First-principles data

Ra2GdOsO6 (Fm-3m) by r²SCAN -> per-atom electron population of the occupied Gd(5d) states 1.4, occupied Gd 5d band center relative to the valence band maximum -4.05 eV, per-atom electron population of the occupied Gd(4f) states 7.1, occupied Gd 4f band center relative to the valence band maximum -3.54 eV, per-atom electron population of the occupied Os(5d) states 5.3, occupied Os 5d band center relative to the valence band maximum -4.38 eV
CoIr5Ga6 (Cmmm) by r²SCAN -> per-atom electron population of the occupied Co(3d) states 7.9, centroid of the occupied Co 3d PDOS (E$_F$ = 0) -2.16 eV, per-atom electron population of the occupied Ir(5d) states 8.1, centroid of the occupied Ir 5d PDOS (E$_F$ = 0) -3.53 eV, per-atom electron population of the occupied Ga(4s) states 1.0, centroid of the occupied Ga 4s PDOS (E$_F$ = 0) -8.52 eV
TlPSeS$_2$ (Immm, #71) by r2SCAN+rVV10 -> per-atom electron population of the occupied S(3p) states 4.5, occupied S 3p band center relative to the valence band maximum -2.12 eV
SrCa2Ni2 (C2/c) by r²SCAN -> per-atom electron population of the occupied Ni(3d) states 9.1, centroid of the occupied Ni 3d PDOS (E$_F$ = 0) -1.52 eV
SrZrPt$_2$Ga$_2$ intermetallic (P$\bar{3}$m1, #164) by r²SCAN -> per-atom electron population of the occupied Zr(4d) states 2.9, centroid of the occupied Zr 4d PDOS (E$_F$ = 0) -2.80 eV, per-atom electron population of the occupied Pt(5d) states 9.0, centroid of the occupied Pt 5d PDOS (E$_F$ = 0) -3.48 eV, per-atom electron population of the occupied Ga(4s) states 1.3, centroid of the occupied Ga 4s PDOS (E$_F$ = 0) -6.55 eV
PdPtGa intermetallic (Pnma, #62) by r²SCAN -> per-atom electron population of the occupied Pd(4d) states 9.3, centroid of the occupied Pd 4d PDOS (E$_F$ = 0) -2.99 eV, per-atom electron population of the occupied Pt(5d) states 9.0, centroid of the occupied Pt 5d PDOS (E$_F$ = 0) -3.36 eV, per-atom electron population of the occupied Ga(4s) states 1.1, centroid of the occupied Ga 4s PDOS (E$_F$ = 0) -7.39 eV
Rb2LaPaTe4 (P2/m) by r2SCAN+rVV10 -> per-atom electron population of the occupied Rb(4p) states 6.0, centroid of the occupied Rb 4p PDOS (E$_F$ = 0) -12.65 eV, per-atom electron population of the occupied La(5d) states 1.9, per-atom electron population of the occupied La(4f) states 0.2, centroid of the occupied La 4f PDOS (E$_F$ = 0) -2.60 eV, per-atom electron population of the occupied Pa(6d) states 2.4
magnesium hexafluoroantimonate (MgSb$_2$F$_{12}$) (C2, #5) by r2SCAN+rVV10 -> per-atom electron population of the occupied Sb(5s) states 0.6, occupied Sb 5s band center relative to the valence band maximum -7.05 eV, per-atom electron population of the occupied Sb(5p) states 0.8, occupied Sb 5p band center relative to the valence band maximum -3.71 eV, per-atom electron population of the occupied F(2p) states 5.6, occupied F 2p band center relative to the valence band maximum -1.74 eV
Ba2Fe2OSe2F2 (I4/mmm) by r²SCAN -> per-atom electron population of the occupied Ba(5p) states 6.0, occupied Ba 5p band center relative to the valence band maximum -12.83 eV, per-atom electron population of the occupied Fe(3d) states 6.3, occupied Fe 3d band center relative to the valence band maximum -3.05 eV, per-atom electron population of the occupied O(2p) states 5.2, occupied O 2p band center relative to the valence band maximum -4.70 eV
Y3RhPt2In2Sn (Amm2) by r²SCAN -> per-atom electron population of the occupied In(5s) states 1.1, centroid of the occupied In 5s PDOS (E$_F$ = 0) -5.93 eV, per-atom electron population of the occupied In(5p) states 2.2, centroid of the occupied In 5p PDOS (E$_F$ = 0) -2.54 eV, per-atom electron population of the occupied Sn(5s) states 1.3, centroid of the occupied Sn 5s PDOS (E$_F$ = 0) -7.89 eV
gold indium antimonide Au$_3$In$_2$Sb (Cmcm, #63) by r²SCAN -> per-atom electron population of the occupied Au(5d) states 9.6, centroid of the occupied Au 5d PDOS (E$_F$ = 0) -5.07 eV, per-atom electron population of the occupied In(5s) states 1.4, centroid of the occupied In 5s PDOS (E$_F$ = 0) -5.38 eV, per-atom electron population of the occupied In(5p) states 2.0, centroid of the occupied In 5p PDOS (E$_F$ = 0) -3.56 eV
Ba2Ta2TeO10 (Pbca) by r²SCAN -> per-atom electron population of the occupied Te(5p) states 1.2, occupied Te 5p band center relative to the valence band maximum -5.18 eV, per-atom electron population of the occupied O(2p) states 5.0, occupied O 2p band center relative to the valence band maximum -1.91 eV